Crystal & System & Theory & Remark & Result \\
\hline
clean Co(0001) & surface Co atom (bonded to H and 9 Co; level with the adsorbate-free surface's top heavy atom; one of 6 alike) beside reacted AsH3 (split into As (on Co) and 3 × H (on Co)), at a coverage of 1.19/nm² & RPBE ΔSCF on r²SCAN+rVV10 geometries & its lab check passed, but had no case like this; other products may be lower; about the mean of a spin-split line & Co 2p3/2 binding energy shift relative to the substrate peak -0.14 eV \\
bare CoSi2(111), ending in a Si-Co-Si trilayer & surface Co atom (bonded to 7 Si, and to Zn of the adsorbate; 0.6 Å below the adsorbate-free surface's top heavy atom) beside reacted ZnMe2 (split into CH3Zn (on Co) and CH3 (on Si)), coverage 0.91 per nm² & r²SCAN ΔSCF on r²SCAN+rVV10 geometries & its lab check passed, but had no case like this; other products may be lower & Co 2p3/2 binding energy shift relative to the substrate peak -0.14 eV; initial-state term of ΔE$_B$(Co 2p3/2) relative to the substrate line 0.01 eV; screening component of the substrate-referenced cobalt 2p3/2 binding-energy shift -0.15 eV \\